DFT results

| Formula | Symmetry | Method | Result |
|---|---|---|---|
| NiPdVSe4 | Imma | r²SCAN | shortest Pd–Se distance 2.43 Å; shortest Ni–Se distance 2.44 Å; shortest V–Se distance 2.50 Å |
| Pd$_{6}$VTa | P4/mmm, no. 123 | r²SCAN | NN Pd–Pd separation 2.75 Å; shortest Ta–Pd distance 2.75 Å; shortest V–Pd distance 2.78 Å |
| PdNiY$_{2}$ | Pmn2$_{1}$, no. 31 | r²SCAN | shortest Ni–Pd distance 2.71 Å; shortest Y–Pd distance 2.92 Å; shortest Y–Ni distance 2.93 Å |
| VAlZnO$_{4}$ | Imma, no. 74 | r2SCAN+U | shortest Al–O distance 1.92 Å; shortest Zn–O distance 1.97 Å; shortest V–O distance 1.99 Å |
| Au$_{4}$MnHf | C2/m, no. 12 | r²SCAN | shortest Mn–Au distance 2.82 Å; NN Au–Au separation 2.84 Å; shortest Hf–Au distance 2.86 Å |
| Cu$_{2}$Pt$_{4}$Mg$_{2}$B | I4/mmm, no. 139 | r²SCAN | shortest Pt–B distance 2.06 Å; shortest Cu–B distance 2.07 Å; shortest Mg–Pt distance 2.79 Å |
| Sc3Sn4 | Cmcm | r²SCAN | shortest Sc–Sn distance 2.89 Å; NN Sn–Sn separation 2.90 Å |
| C$_{2}$H$_{4}$BrN$_{3}$ | P2$_{1}$/c, no. 14 | r2SCAN+rVV10 | shortest H–N distance 1.03 Å; shortest C–H distance 1.08 Å; shortest C–N distance 1.31 Å; shortest H–Br distance 2.28 Å |
| Ni$_{6}$Mg$_{3}$Si$_{2}$ | Im$\bar{3}$m, no. 229 | r²SCAN | shortest Ni–Si distance 2.28 Å; shortest Mg–Ni distance 2.69 Å |
| Zr$_{3}$Dy$_{4}$O$_{12}$ | P$\bar{1}$, no. 2 | r²SCAN | shortest Zr–O distance 2.06 Å; shortest Dy–O distance 2.22 Å |
| Zn$_{9}$Pd$_{4}$Y$_{11}$ | Cmmm, no. 65 | r²SCAN | shortest Pd–Zn distance 2.83 Å; shortest Y–Pd distance 2.87 Å; NN Zn–Zn separation 2.97 Å; shortest Y–Zn distance 3.04 Å |
| SrHg2O2Cl2 | P21/c | r²SCAN | shortest Hg–O distance 2.05 Å; shortest Sr–O distance 2.54 Å; shortest Sr–Cl distance 2.94 Å; shortest Hg–Cl distance 2.99 Å |
| HfMnBr$_{6}$ | P$\bar{3}$1c, no. 163 | r2SCAN+U+rVV10 | shortest Hf–Br distance 2.61 Å; shortest Mn–Br distance 2.68 Å |
| BaNd2In2O7 | P42/mnm | r²SCAN | shortest In–O distance 2.11 Å; shortest Nd–O distance 2.28 Å; shortest Ba–O distance 2.75 Å |
| Pt3Zn2 | P4/mmm | r²SCAN | shortest Pt–Zn distance 2.63 Å; NN Pt–Pt separation 2.82 Å |
| IrInSe$_{3}$ | C2/m, no. 12 | r2SCAN+rVV10 | shortest Ir–Se distance 2.46 Å; shortest In–Se distance 2.69 Å |